Simulation summary

Calculations on tetragonal TaZnGa₂ intermetallic (space group I4̄m2) with r2SCAN yield a CIELAB lightness L* of 72, a redness (a*) of 4, a yellowness (b*) of -3 and a CIELAB chroma of 5. Calculations on orthorhombic LaPt₃Ga₅ intermetallic (space group Pnma) with r2SCAN yield an electronic density of states N(EF) with SO coupling of 0.34 per eV per atom. Calculations on triclinic C₁₅H₁₈N₂O₂S (space group P1̄) with r²SCAN+rVV10 shifted to the HSE06 gap yield a principal refractive index at 589 nm (27° from a) of 1.77, a n (λ = 589 nm, E at 21° to b) of 1.83 and a RI at 589 nm (27° from the c axis) of 1.90. With r2SCAN, we obtain for hexagonal NdPtSn intermetallic (space group P6̄2m) an ε″ (interband, 3 eV) of 19 and an ε″ (interband, 5 eV) of 9.2. Calculations on orthorhombic Br₄Cl₈Pd₃Rb₆ (space group Amm2) with r²SCAN+rVV10 yield a mean atoms-in-molecules (AIM) charge on Rb of 0.86 e, a mean atoms-in-molecules (AIM) charge on Pd of 0.57 e, a mean atoms-in-molecules (AIM) charge on Br of -0.51 e and a mean atoms-in-molecules (AIM) charge on Cl of -0.60 e. With r2SCAN, we obtain for orthorhombic Sc₅Ir₂Ga₅ intermetallic (space group Immm) a partial DOS of Sc 3d states at EF per eV and Sc atom of 0.81, a partial DOS of Ir 5d states at EF per eV and Ir atom of 0.49, a partial DOS of Ga 4s states at EF per eV and Ga atom of 0.025 and a partial DOS of Ga 4p states at EF per eV and Ga atom of 0.34. In the lab, CuS2Sb (Pnma) shows a formation enthalpy of -119 kJ/mol (298 K, EMF). With r2SCAN, we obtain for monoclinic CuS₂Sb (space group Cc) a formation enthalpy of -0.29 eV/atom. Calculations on Sc2Pd3Cu3 (space group Pmmm) with r2SCAN yield a R at λ = 450 nm of 54 %, a R at λ = 550 nm of 55 %, a R at λ = 633 nm of 52 % and a R at λ = 650 nm of 51 %. Calculations on Rh3AuZn4 (space group Pmmm) with r2SCAN yield a Drude plasma frequency of 5.21 eV, a root-mean-square Fermi velocity of 7.17 ×10⁵ m/s, a resistivity–mean free path product (ρλ) of 14.1 ×10⁻¹⁶ Ω m², a lowest plasma frequency ωp of 5.08 eV, a largest intraband plasma frequency of 5.33 eV and a best-axis ρλ of 13.2 ×10⁻¹⁶ Ω m². With r2SCAN, we obtain for tetragonal B₂CNi₂Yb (space group I4/mmm) a shear modulus of 85.9 GPa, an E of 223 GPa, a negative ratio of transverse to axial strain of 0.30, a density ρ of 8.50 g cm⁻³, a B of 184 GPa and a universal anisotropic index of 0.43. With r2SCAN, we obtain for tetragonal FeRuAl₂ intermetallic (space group P4/mmm) a density of states at the Fermi level of 0.46 per eV per atom. Calculations on tetragonal titanium niobium tin antimonide (TiNbSn₂Sb₂) (space group P4mm) with r2SCAN yield a formation enthalpy of -0.21 eV/atom. With r²SCAN+rVV10, we obtain for rhombohedral potassium cerium neptunium sulfide (K₃CeNp₃S₈) (space group R3̄m) a K 3p electron count per atom (filled states) of 6.0, a DOS-weighted average of E − EF over occupied K 3p states of -14.30 eV, a Ce 5d electron count per atom (filled states) of 1.9, a Ce 4f electron count per atom (filled states) of 1.2, a DOS-weighted average of E − EF over occupied Ce 4f states of -0.63 eV and a Np 6d electron count per atom (filled states) of 2.0. Calculations on the 119Sn Mössbauer spectrum of HfCoSn (space group P-62m) with r2SCAN yield a Sn isomer shift δ (vs. CaSnO₃ or SnO₂) of 1.47 mm/s, a Sn Mössbauer ΔEQ of 0.38 mm/s, a Vzz(Sn) of -4.36 ×10²¹ V/m² and an asymmetry parameter η of the Sn EFG tensor of 0.50. With r²SCAN + SOC, we obtain for TlAlS2 (space group C2/c) a valence-band spin-splitting energy of 0.00 meV, a valence-band spin-splitting strength αv of 0.00 eV Å, a magnitude of the conduction-band spin splitting of 0.00 meV and a conduction-band spin-splitting coefficient α of 0.00 eV Å. With r²SCAN+rVV10, we obtain for monoclinic cesium potassium cerium iodide (CsK₂CeI₈) (space group P2/m) a net magnetization of 0.006 T and a spin polarization of the density of states at the Fermi level of 88 %.